Within rev-vdW-DF2 with HSE06 band edges, interstitial Mg in Ge4Se3S in P-1 (an ordered alloy, with the pure elements as reservoirs) (remark: a lower state may be missing; not checked against measurements) is found to have a midgap formation energy of 0.05 eV and a most stable charge state with the Fermi level at midgap of 2 e.

A Be-on-Ti substitution (Be(Ti)) in Pb2ZrTiO6 in No. 160 (with the pure elements as reservoirs) was studied in rev-vdW-DF2 with HSE06 band edges (remark: not checked against measurements), where its midgap formation energy equals 3.66 eV and its most stable charge state with the Fermi level at midgap equals -2 e.

An Ir-on-Ge substitution (Ir(Ge)) in cristobalite-like GeSe2 in No. 122 (in the growth that favours it most, with chemical potentials relative to the elements of -1.35 eV for Ir and -0.9 eV for Ge) was studied in r2SCAN+rVV10 with HSE06 band edges (remark: not checked against measurements), where its midgap formation energy equals 2.38 eV.

Within rev-vdW-DF2 with HSE06 band edges, interstitial Ni (Ni(i)) in Zn4SeS3 in No. 215 (an ordered alloy, with the pure elements as reservoirs) (remark: a lower state may be missing; not checked against measurements) is found to have a midgap formation energy of 1.94 eV and a most stable charge state with the Fermi level at midgap of 0.00 e.

Within rev-vdW-DF2 with HSE06 band edges, Fe on Mg's site in MgZnO2 in Pmc21 (an ordered alloy, with the pure elements as reservoirs) (remark: not checked against measurements) is found to have a midgap formation energy of 2.60 eV and a most stable charge state with the Fermi level at midgap of 1 e.

Interstitial K in YAG (Y3Al5O12) in Ia-3d (with the pure elements as reservoirs) was studied in rev-vdW-DF2 with HSE06 band edges (remark: a lower state may be missing; not checked against measurements), where its midgap formation energy equals 5.31 eV and its most stable charge state with the Fermi level at midgap equals 1 e.

Within r2SCAN with HSE06 band edges, interstitial Li (Li(i)) in rhombohedral BaTiO3 (with the pure elements as reservoirs) (remark: a lower state may be missing; not checked against measurements) is found to have a midgap formation energy of -0.57 eV and a most stable charge state with the Fermi level at midgap of 1 e.

Interstitial Pd in B4C in Cm (with the pure elements as reservoirs) was studied in rev-vdW-DF2 with HSE06 band edges (remark: a lower state may be missing; not checked against measurements), where its midgap formation energy equals 5.41 eV and its most stable charge state with the Fermi level at midgap equals 0.00 e.

Within rev-vdW-DF2 with HSE06 band edges, a P-on-Pb substitution (P(Pb)) in rocksalt PbSe (with the pure elements as reservoirs) (remark: not checked against measurements) is found to have a midgap formation energy of 2.02 eV and a most stable charge state with the Fermi level at midgap of 1 e.

Interstitial W (W(i)) in InAl3P4 in No. 215 (an ordered alloy, with the pure elements as reservoirs) was studied in rev-vdW-DF2 with HSE06 band edges (remark: a lower state may be missing; not checked against measurements), where its midgap formation energy equals 4.39 eV and its most stable charge state with the Fermi level at midgap equals 1 e.

Cr on Bi's site in rhombohedral Bi2Se3 in R-3m (with the pure elements as reservoirs) was studied in HSE (remark: a hybrid suits this metal reservoir poorly; not checked against measurements), where its midgap formation energy equals -0.81 eV, its most stable charge state with the Fermi level at midgap equals 0.00 e and its formation energy at the VBM for charge state 0 equals -0.81 eV.

Within HSE, a Gd-on-Ce substitution (Gd(Ce)) in ceria (CeO2) (with the pure elements as reservoirs) (remark: a hybrid suits this metal reservoir poorly; the guest's 4f shell is frozen; not checked against measurements) is found to have a midgap formation energy of 2.05 eV, a most stable charge state with the Fermi level at midgap of -1 e, a formation energy at the VBM for charge state +3 of 0.37 eV, a formation energy at the VBM for charge state +2 of 0.68 eV, a formation energy at the VBM for charge state +1 of 1.69 eV and a formation energy at the VBM for charge state -1 of 3.87 eV.

An Ir-on-As substitution (Ir(As)) in As2Se3 in No. 12 (on the 4i site with 6 Se neighbours at a mean 2.68 Å, with the pure elements as reservoirs) was studied in r2SCAN+rVV10 with HSE06 band edges (remark: not checked against measurements), where its midgap formation energy equals -0.64 eV and its most stable charge state with the Fermi level at midgap equals 0.00 e.

A Hf-on-Ga substitution (Hf(Ga)) in Ga3AlP4 in No. 215 (an ordered alloy, with the pure elements as reservoirs) was studied in HSE (remark: a hybrid suits this metal reservoir poorly; not checked against measurements), where its midgap formation energy equals 0.65 eV, its most stable charge state with the Fermi level at midgap equals 1 e, its formation energy at the VBM for charge state +1 equals -0.49 eV and its formation energy at the VBM for charge state 0 equals 1.12 eV.

Interstitial Ni (Ni(i)) in Si2CN4 in No. 41 (with the pure elements as reservoirs) was studied in r2SCAN with HSE06 band edges (remark: a lower state may be missing; not checked against measurements), where its midgap formation energy equals 2.37 eV and its most stable charge state with the Fermi level at midgap equals 0.00 e.

Interstitial F (F(i)) in GaAl3P4 in No. 215 (an ordered alloy, with the pure elements as reservoirs) was studied in r2SCAN with HSE06 band edges (remark: a lower state may be missing; not checked against measurements), where its midgap formation energy equals -2.57 eV and its most stable charge state with the Fermi level at midgap equals -1 e.

A Sb-on-Te substitution (Sb(Te)) in rhombohedral Bi2Te3 in No. 166 (on the 6c site with 3 Bi + 2 Te neighbours at a mean 3.36 Å, with the pure elements as reservoirs) was studied in rev-vdW-DF2 with HSE06 band edges (remark: not checked against measurements), where its midgap formation energy equals 0.65 eV and its most stable charge state with the Fermi level at midgap equals -1 e.

Within rev-vdW-DF2 with HSE06 band edges, Zr on Sb's site in BiSbTe3 in P2/m (an ordered alloy, with the pure elements as reservoirs) (remark: an unsure finite-size correction; not checked against measurements) is found to have a midgap formation energy of -1.76 eV and a most stable charge state with the Fermi level at midgap of 1 e.

Interstitial O (O(i)) in galena (PbS) in No. 225 (with the pure elements as reservoirs) was studied in rev-vdW-DF2 with HSE06 band edges (remark: a lower state may be missing; not checked against measurements), where its midgap formation energy equals -0.78 eV and its most stable charge state with the Fermi level at midgap equals -2 e.

Within r2SCAN with HSE06 band edges, an As-on-Mg substitution (As(Mg)) in MgZn3Se4 in No. 215 (an ordered alloy, in the growth that favours it most, with chemical potentials relative to the elements of -0.01 eV for As and -2.72 eV for Mg) (remark: not checked against measurements) is found to have a midgap formation energy of 1.31 eV.

Rh on Mo's site in 3R-MoS2 in R3m (with the pure elements as reservoirs) was studied in rev-vdW-DF2 with HSE06 band edges (remark: not checked against measurements), where its midgap formation energy equals 3.98 eV and its most stable charge state with the Fermi level at midgap equals -1 e.

An Ir-on-Cd substitution (Ir(Cd)) in CdTe (with the pure elements as reservoirs) was studied in HSE (remark: a hybrid suits this metal reservoir poorly; not checked against measurements), where its midgap formation energy equals 2.75 eV, its most stable charge state with the Fermi level at midgap equals 0.00 e, its formation energy at the VBM for charge state +2 equals 2.41 eV, its formation energy at the VBM for charge state +1 equals 2.55 eV, its formation energy at the VBM for charge state 0 equals 2.75 eV and its formation energy at the VBM for charge state -1 equals 4.21 eV.

Within r2SCAN with HSE06 band edges, a Sc-on-Mg substitution (Sc(Mg)) in normal spinel MgAl2O4 (with the pure elements as reservoirs) (remark: not checked against measurements) is found to have a midgap formation energy of -1.30 eV and a most stable charge state with the Fermi level at midgap of 1 e.

Within rev-vdW-DF2 with HSE06 band edges, interstitial Na (Na(i)) in Ge4SeS3 in No. 2 (an ordered alloy, with the pure elements as reservoirs) (remark: a lower state may be missing; not checked against measurements) is found to have a midgap formation energy of 0.29 eV and a most stable charge state with the Fermi level at midgap of 1 e.